DFT results

Ni3Al4(001) surface (C2/m, No. 12), 9.1 Å thick layer
functional: GGA-PBE
⟨dNN⟩: 2.398 Å
vertical distance between the film's topmost and bottommost nuclei: 7.492 Å
minimum interatomic distance: 2.360 Å

NaCl-type BaTe(110) surface, 12.3 Å thick layer
functional: GGA-PBEsol
surface energy: 0.57 J/m^2